Within optB88-vdW//rev-vdW-DF2, C2H5 on Al-terminated NiAl(100) (remark: the same calculation in rev-vdW-DF2 missed its lab check) is found to have a formation energy referenced to gas-phase CH4 and H2 of 0.35 eV.
Within HSE06 (relaxed in HSE06), interstitial hydrogen in amorphous indium gallium tin oxide (In:Ga:Sn = 1:1:1) (mean over sites, Fermi level at the conduction band minimum, against ½H2) (remark: a learned potential made the glass; not checked against measurements) is found to have a formation energy in charge state +1 of -0.99 eV and a defect formation energy ΔE_f(q = -1) with q = -1 limited to hydride geometries of 1.37 eV.
Within DFT-HSE06, interstitial O near the interface of amorphous Al2O3 on amorphous InGaZn4O7 (0.1 Å into the amorphous Al2O3 from interface 1, bonded to 2 O at charge +2, bonded to 2 Al + 3 Zn at charge -2, Fermi level at the VBM of amorphous InGaZn4O7, against O2 molecules) (remark: one site in one model; not converged with the cell's size; not checked against measurements) is found to have a defect formation energy in charge state 0 of 1.30 eV.
Within HISS, interstitial oxygen in amorphous indium gallium zinc oxide (In:Ga:Zn = 2:1:3) (at a site where it rests at charge 0 as a peroxide ion, with O bonded to Zn at 1.95 Å, Zn at 2.13 Å, In at 2.24 Å, and O bonded to Zn at 2.02 Å, Ga at 2.16 Å, Zn at 2.47 Å, Fermi level at the conduction band minimum, against ½O2) (remark: a learned potential made the glass; not checked against measurements, and a related check on crystals missed; a single hole may be bound too weakly; one site in one model; a lower form of another sort isn't counted) is found to have a formation energy in charge state -1 of 0.32 eV.